Computed values

- BaBeSiO4 (No. 8): r2SCAN (remark: signs depend on the cell's orientation) ionic contribution to the electro-optic coefficient r33 -1.80 pm/V, ionic contribution to the electro-optic coefficient r11 -1.47 pm/V, ionic contribution to the electro-optic coefficient r31 1.54 pm/V, ionic contribution to the electro-optic coefficient r42 1.52 pm/V, ionic contribution to the electro-optic coefficient r62 1.40 pm/V, ionic contribution to the electro-optic coefficient r51 1.24 pm/V